Computed values

* O3-NaScO2: r2SCAN average Na vibrational frequency ωav 217 cm^-1, average Sc vibrational frequency ωav 291 cm^-1, average O vibrational frequency ωav 411 cm^-1
* Rh5Ga6 (space group Immm): r2SCAN plasma frequency ωp 4.3 eV, root-mean-square Fermi velocity 0.59 ×10⁶ m/s, logarithmic average phonon frequency ω_log 14 meV, coupling-weighted RMS phonon energy 16 meV, Eliashberg function moment 2∫ω α²F(ω) dω 84 meV², λ-weighted median phonon energy 14 meV
* TaNiAs (space group Pnma), electrons: r2SCAN + spin-orbit coupling (remark: The undoped crystal's own electrons and holes change the coefficient by 10 μV/K or more up to 10²⁰ per cm³ at 300 K, up to 10²¹ at 600 K and up to 10²¹ at 900 K, and the second set's often at heavier doping and lower temperature too. Those values, of which some even have their sign reversed, hang on the overlap, and on giving electrons and holes the same relaxation time. r2SCAN can close a real gap. HSE06 gives these bands no gap) S (300 K, doping 1e+18 cm⁻³) 32 μV/K, S (300 K, doping 1e+19 cm⁻³) 30 μV/K, S (300 K, doping 1e+20 cm⁻³) 16 μV/K, S (300 K, doping 1e+21 cm⁻³) -48 μV/K
* Tl3ScF6 (space group Fm-3m), holes: HSE06 + spin-orbit coupling S (600 K, doping 1e+18 cm⁻³) 756 μV/K, S (600 K, doping 1e+19 cm⁻³) 558 μV/K, S (600 K, doping 1e+20 cm⁻³) 360 μV/K, S (600 K, doping 1e+21 cm⁻³) 167 μV/K
* Y2Mo3O12 (space group P-421m): HSE06 clamped-ion dielectric permittivity ε(∞) 3.09, optical index n 1.76, birefringence Δn 0.044, below-gap reflectance 0.076, electronic polarisability 28.1 Å³ per formula unit [expt.: refractive index 2.043 (tetragonal, at 533 nm, along c)]
* SrAg2SnS4 (space group I222): r2SCAN + spin-orbit coupling (remark: The undoped crystal's own electrons and holes change the coefficient by 10 μV/K or more up to 10¹⁸ per cm³ at 600 K and up to 10¹⁹ at 900 K, and the second set's often at heavier doping and lower temperature too. Those values hang on the gap, and on giving electrons and holes the same relaxation time. r2SCAN usually makes a gap too narrow. HSE06 gives these bands a gap of 1.11 eV) thermoelectric power of the undoped crystal parallel to the a axis at room temperature -258 μV/K, thermoelectric power of the undoped crystal parallel to the a axis at 600 K -144 μV/K, thermoelectric power of the undoped crystal parallel to the a axis at 900 K -96 μV/K, undoped b-axis Seebeck coefficient at room temperature 35 μV/K, undoped b-axis Seebeck coefficient at 600 K 46 μV/K, undoped b-axis Seebeck coefficient at 900 K 62 μV/K
* MnCr2SnO6 (space group R3), at 300 kelvin: r2SCAN+U frequency at which the normalised accumulated lattice thermal conductivity reaches 50% 73 cm^-1, frequency at which the normalised accumulated lattice thermal conductivity reaches 90% 136 cm^-1
* Ba3MoO6 (space group P21/c): HSE06 clamped-ion dielectric permittivity ε(∞) 4.20, optical index n 2.05, birefringence Δn 0.022, below-gap reflectance 0.118, electronic polarisability 20.8 Å³ per formula unit